Computed values

- Ta₄N₃ [No. 139], Cu solute, ordered alloy, rich limits from the elemental phases or the onset of spontaneous vacancy formation, competing phases neglected: RPBE on r²SCAN geometries (remark: the same calculation in r2SCAN missed its lab check) equilibrium activation energy Q for diffusion via Ta vacancies in the Ta-rich limit, measured from its lowest-energy site 3.85 eV, N-rich equilibrium activation enthalpy of diffusion via V_Ta, with its most stable site as the zero of energy 3.76 eV